According to ωB97M-V//PBE0-D3(BJ), the gas-phase reaction Al(C2H5)2(EtCp) → Al(C2H5)2(CH3) + cyclo[C(CH2)CHCHCHCH] (remark: not checked against measurements) has a heat of reaction, ΔH, at 298 K of 164.5 kJ/mol. At the scalar-relativistic MP2 level, the Ni + I system (two neutral atoms in free space) (lowest state found, referenced to the free atoms) (remark: not checked against measurements) shows an interaction potential at an internuclear distance of 1.4 Å of 22.57 eV, an interaction potential at an internuclear distance of 1.5 Å of 13.35 eV, an interaction potential at an internuclear distance of 1.6 Å of 7.188 eV, an interaction potential at an internuclear distance of 1.8 Å of 0.322 eV, an interaction potential at an internuclear distance of 2 Å of -2.460 eV and an interaction potential at an internuclear distance of 2.2 Å of -3.308 eV. At the rev-vdW-DF2 level, the reaction Al(CH3)I2* → AlI2* + CH3* on Mo(111) (remark: this method missed its lab check) shows an intrinsic activation energy of the surface step, from the adsorbed reactant of 0.52 eV and a transition-state energy referenced to the vapor-phase reactant of -3.52 eV. At the r2SCAN with HSE06 band edges level, substitutional Si on the F site in tetragonal magnesium fluoride (remark: an unsure finite-size correction; the host's gap may be too narrow) shows a (3+/2+) defect level above the top of the valence band of 5.21 eV, a (3+/2+) defect level below the bottom of the conduction band of 4.25 eV, a (2+/1+) defect level above the top of the valence band of 5.80 eV and a (2+/1+) defect level below the bottom of the conduction band of 3.67 eV. At the r2SCAN-D4//ωB97X-D3(BJ) level, the gas-phase dissociative ionization e⁻ + Nb(NtBu)Br3 → Nb(NtBu)Br2 + Br⁺ + 2 e⁻ (remark: not checked against measurements) shows a thermodynamic threshold energy at 0 K of 15.85 eV. At the transition-state theory on optB88-vdW//r2SCAN+rVV10 level, the reaction O-[C3H9Si]* + MoCl5 → O-MoCl4* + [C3H9Si]Cl at a full inhibitor layer of (dimethylamino)trimethylsilane (bound by SiMe3(NMe2) + H* → SiC3H9* + C2H7N; 2.5 per nm²), less one molecule per cell, on a-HfO2 with a surface OH coverage of 6.7 per nm² (surface cell area 1.19 nm², p = 10 Pa) (remark: not checked against measurements; one patch of a glass that a learned potential made; other bonds change too; with estimated vibrations) shows a log10 of the forward rate constant from the adsorbed state (s⁻¹) at 400 °C of -4.0. At the r2SCAN meta-GGA level, Be on In's site next to interstitial H in zinc-blende InP (space group F-43m) (charge 0, C3v symmetry, local vibrational mode: the 2nd highest of 7 found about its light atoms, 2-fold degenerate) (remark: further local modes may be missing) shows a harmonic frequency of 554 cm^-1, a harmonic wavenumber for a supercell of 64 lattice sites with single-k-point sampling of 562 cm^-1 and a harmonic frequency with the defect's H replaced by D of 550 cm^-1. At the HSE06 hybrid DFT level, N on O's site in amorphous In-Ga oxide (In:Ga = 1:2) (at an O site originally bonded to Ga at 1.84 Å, In at 2.11 Å, In at 2.19 Å) (remark: a learned potential made the glass; not checked against measurements, and a related check on crystals missed; one site in one model; includes a lasting rearrangement of the glass) shows a (1+/1−) defect level above the top of the valence band of 2.15 eV. At the ωB97M-V//PBE0-D3(BJ) level, the gas-phase reaction Mo(CO)5(PF3) → Mo(CO)5 + PF3 (remark: this method missed its lab check) shows a ΔH_diss(298 K) of the bond of 154.9 kJ/mol, a reaction Gibbs free energy at 298 K and 1 bar of 110 kJ/mol, a reaction Gibbs free energy at 500 K and 1 bar of 77 kJ/mol and a reaction Gibbs free energy at 700 K and 1 bar of 44 kJ/mol. According to transition-state theory on r2SCAN+rVV10, the reaction HfCp(NMe2)3 → C11H22HfN3* + H* (by C-H scission; HfCp(NMe2)3 = (cyclopentadienyl)tris(dimethylamido)hafnium) at a full inhibitor layer of methanesulfonic acid (bound by MeSO3H → CH3SO3* + ½ H2; 5.7 per nm²), less one molecule per cell, on bare Ru(0001) slab (surface cell area 1.57 nm², p = 10 Pa) (remark: not checked against measurements; the inhibitors move aside, over an unknown barrier; with estimated vibrations) has an Arrhenius activation energy at 250 °C, relative to the adsorbed state of 1.05 eV, a log10 of the pre-exponential factor for the reaction from the adsorbed state in s⁻¹ at 250 °C of 8.4, a log10 of the forward rate constant from the adsorbed state (s⁻¹) at 250 °C of -1.8 and a log10 of the reactive uptake coefficient at 250 °C of -15.1. According to a collision-limit estimate on r2SCAN-D4//PBE0-D3(BJ), the gas-phase reaction TeMe(NHtBu) → TeMe + NHtBu (remark: not checked against measurements; spin-orbit coupling is treated only roughly) has an upper bound on log10(k∞/s⁻¹) at 200 °C of -1.2, an upper bound on log10(k∞/s⁻¹) at 300 °C of 2.4 and an upper bound on log10(k∞/s⁻¹) at 400 °C of 4.8. At the transition-state theory on optB88-vdW//r2SCAN+rVV10 level, WCl5 adsorbed on a full inhibitor layer of butanethiol (bound by BuSH → C4H9* + S* + ½ H2; 2.7 per nm²) on bare W(110) slab (1.48 nm² surface unit cell) (remark: not checked against measurements; it binds more strongly between the inhibitors; the adsorbed precursor is ionized, so this holds only at about one per cell; with estimated vibrations) shows an Arrhenius desorption activation energy of the intact molecule at 400 °C of 1.38 eV, a 250 °C rate constant for desorption as the intact molecule, as log10(k/s⁻¹) of 3.6, a 400 °C rate constant for desorption as the intact molecule, as log10(k/s⁻¹) of 6.6 and a 550 °C rate constant for desorption as the intact molecule, as log10(k/s⁻¹) of 8.5. At the r2SCAN ΔSCF on r2SCAN+rVV10 geometries level, a surface Al atom (bonded to 3 O, and to Cl of the adsorbate; 0.3 Å above the adsorbate-free surface's top heavy atom) beside intact adsorbed SiMe3Cl on clean α-Al2O3(0001) surface (θ = 0.73 nm⁻²) (remark: its lab check passed, but had no case like this; its calibration, in a metal, may not carry over; at best metastable, as a reacted form is lower) shows a BE(Al 2p3/2) relative to E_vac of the surface prior to adsorption (single-line experimental calibration) of 78.66 eV. According to r2SCAN+rVV10, the P21/c monoclinic phase of Hf0.5Zr0.5O2 with Ga dopants at 18.8% of cation sites and charge-neutralizing O vacancies at 4.69% of sites (zero pressure, one Hf13Zr13Ga6O61 SQS) (remark: not checked against measurements; the cell is held, and may deform if free) has a tr(ε∞)/3 of 4.53. According to a collision-limit estimate on ωB97M(2)//PBE0-D3(BJ), the gas-phase reaction TeMe(OH) → TeMe + OH (remark: not checked against measurements; spin-orbit coupling is treated only roughly) has an upper bound on log10(k∞/s⁻¹) at 200 °C of -12.3, an upper bound on log10(k∞/s⁻¹) at 300 °C of -7.2 and an upper bound on log10(k∞/s⁻¹) at 400 °C of -3.7. At the DFT (PBEsol) level, interstitial Si in dihafnium silicide (Hf2Si) (space group I4/mcm) (remark: the same calculation in r2SCAN missed its lab check on diffusion in compounds; a lower path may exist) shows a basal-plane migration energy of 1.62 eV, an activation enthalpy of diffusion perpendicular to c, ΔHf + ΔHm, at stoichiometry and 300 °C of 6.13 eV and an in-plane (basal) migration barrier Em (reference: lowest metastable intermediate on the path) of 1.62 eV. At the r2SCAN-D4//ωB97X-D3(BJ) level, gas-phase TaOCl3 fragmenting into TaOCl2 and atomic chlorine (remark: not checked against measurements) shows a bond dissociation energy at 0 K of 4.93 eV. At the ωB97X-D3(BJ) level, an intermediate of the gas-phase reaction RuCp2 + Si(OH)3(Si(OH)3) → Ru(Si(OH)3)Cp + Si(OH)3(cyclo[CHCHCHCHCH]) (singlet, whose only reacting bonds are the old Ru-C and the new Ru-Si; second reactant: a molecular model of an oxygen vacancy, which is an Si-Si bond; surface modeled: silica) shows a d(Si–C) for the bond formed by the reaction of 3.02 Å and a bond order (Mayer) of the Si–C bond formed on going from reactants to products of 0.06. At the r2SCAN + T-matrix and Boltzmann transport level, substitutional N on the O site in monoclinic zirconium dioxide (space group P2_1/c) (threefold-coordinated O site, -1 charge state, free-carrier scattering neglected, defect concentration 1×10²⁰ cm⁻³, directionally averaged) (remark: this method missed its lab check on dopants that give free carriers; the defect's scattering is probably a little low; the host's anharmonic force constants fit less well than usual) shows a lattice thermal conductivity (T = 300 K, boundary mean free path Λb = 20 nm) of 5.11 W/m-K, a lattice thermal conductivity (T = 300 K, boundary mean free path Λb = 100 nm) of 7.52 W/m-K and a lattice thermal conductivity (T = 300 K, boundary mean free path Λb = 1000 nm) of 9.79 W/m-K. At the LAK ΔSCF on r2SCAN geometries level, an O atom (neighbours Zn at 1.86 Å (which has 4 O), Zn at 1.87 Å (3 O), Zn at 1.95 Å (4 O); 2.81 Å from the defect) at an O vacancy holding two H (charge 0; as two H on metals; the missing O was bonded to 4 Zn; nearest metals Zn at 1.7 Å, Zn at 1.8 Å, Zn at 2.8 Å, Zn at 2.9 Å and Zn at 3.7 Å) in amorphous Ga-Zn-O with Ga:Zn = 1:5 (remark: not checked against measurements; a learned potential made the glass) shows an O 1s core-level binding energy shift relative to the O average in the defect-free film of -0.48 eV. According to HSE06-D3//r2SCAN+rVV10, NbCl5 adsorbed on bare anatase TiO2(101) (coverage 0.86 per nm², reacted: split into NbCl4 (on O and Ti) and Cl (on Ti), 1 Nb-Cl bond opened) (remark: not checked against measurements; other products may be lower) has an adsorption energy with surface reaction, referenced to the gas-phase molecule (exothermic negative) of -2.81 eV. At the HSE06 hybrid DFT level, the In vacancy next to substitutional Li on the Zn site in IGZO (InGaZnO4) (space group P2/m) (ordered cation arrangement, at the In site with 6 O nearest neighbours, mean distance 2.19 Å, net magnetization 3 μB in charge state +1 and 2 μB in charge state 0) (remark: the same atoms are lower as another defect) shows a (1+/0) defect level above the top of the valence band of 0.38 eV and a donor ionization energy (1+/0) of 2.64 eV. At the HSE06 on r2SCAN+rVV10 geometries level, rutile-type TiO2 with 2 Ga and 1 Mo substituted on the Ti sublattice per 8-formula-unit cell (lowest-energy config. found, stress = 0, s.g. Imm2) (remark: not checked against measurements) shows a calculated E_gap of 3.06 eV. At the scalar-relativistic LDA level, an isolated pair of neutral Co and Hg atoms (lowest electronic state found, relative to the separate atoms) (remark: not checked against measurements) shows an interaction potential at an internuclear distance of 0.8 Å of 448.9 eV, an interaction potential at an internuclear distance of 0.9 Å of 272.3 eV, an interaction potential at an internuclear distance of 1 Å of 170.9 eV, an interaction potential at an internuclear distance of 1.1 Å of 109.4 eV, an interaction potential at an internuclear distance of 1.2 Å of 70.61 eV and an interaction potential at an internuclear distance of 1.3 Å of 45.35 eV.